Computed values

[r²SCAN on r²SCAN+rVV10 geometries] clean monoclinic HfO2(-111) slab, Cl atom (in Cl3Ti; bonded to Ti, and to Hf of the surface) of the adsorbed product of the step TiCl3* → TiCl2* + Cl* (earlier: TiCl4 dissociates at its bond to Cl), at a coverage of 0.76/nm² (remark: the product may have lower forms): initial-state Bader charge of Cl (no core hole) = -0.61 e, QTAIM charge of Cl in the presence of the core hole, including the hole's charge = 0.06 e, Bader electrons gained by the adsorbate upon core-hole creation (overestimates the charge transfer) = 0.24